* clean Mo(110) surface, reaction NH3 → NH2* + H*, supercell area 1.12 nm², p_gas = 10 Pa: transition-state theory on optB88-vdW//r2SCAN+rVV10 (remark: r2SCAN+rVV10 missed its lab check on sticking probabilities) Arrhenius activation energy of the reaction from the adsorbed state (250 °C) 0.64 eV, log10 of the rate constant of the reaction from the adsorbed state in s⁻¹ (250 °C) 5.6, log10 of the reverse rate constant in s⁻¹ (250 °C) -2.6, log10 of the reaction probability per collision (250 °C) -0.3
* bare Cu(111), reaction Hf(OtBu)4 → C16H35HfO4* + H* (by C-H scission; Hf(OtBu)4 = tetrakis(tert-butoxo)hafnium) at a full inhibitor layer of acetic acid (bound by AcOH → C2H3O2* + ½ H2; 6.7 per nm²), less one molecule per cell,, 1.48 nm² cell, gas at 10 Pa: transition-state theory on rev-vdW-DF2//r2SCAN+rVV10 (remark: not checked against measurements; the inhibitors move aside, over an unknown barrier; with estimated vibrations) Arrhenius activation energy of the reaction from the adsorbed state (250 °C) 1.90 eV, log10 of the rate constant of the reaction from the adsorbed state in s⁻¹ (250 °C) -6.7, log10 of the reverse rate constant in s⁻¹ (250 °C) 9.7, log10 of the reaction probability per collision (250 °C) -22.6
* amorphous WO3 with 4.1 OH/nm² (model of the native oxide on W), reaction OH* + H2 → H* + H2O, supercell area 1.46 nm², p_gas = 10 Pa: transition-state theory on optB88-vdW//r2SCAN+rVV10 (remark: r2SCAN+rVV10 missed its lab check on barriers; an upper limit; from a constrained structure, not a true saddle; one patch of a glass that a learned potential made; with estimated vibrations) Arrhenius activation energy of the reaction from the adsorbed state (250 °C) 1.69 eV, log10 of the rate constant of the reaction from the adsorbed state in s⁻¹ (250 °C) -4.0, log10 of the reaction probability per collision (250 °C) -17.1
* bare W(110), reaction WOCl4 → WOCl3* + Cl* at a full inhibitor layer of butanethiol (bound by BuSH → C4H9* + S* + ½ H2; 2.7 per nm²), 1.48 nm² cell, gas at 10 Pa: transition-state theory on optB88-vdW//r2SCAN+rVV10 (remark: not checked against measurements; an unconfirmed saddle; each molecule is taken to wait as the bound ion; the adsorbed precursor is ionized, so this holds only at about one per cell; the inhibitors move aside, over an unknown barrier; the top may be a constrained point on the way into the layer; with estimated vibrations) Arrhenius activation energy of the reaction from the adsorbed state (400 °C) 0.63 eV, log10 of the rate constant of the reaction from the adsorbed state in s⁻¹ (400 °C) 7.5, log10 of the forward rate per site in s⁻¹, ignoring the reverse reaction (400 °C) 4.0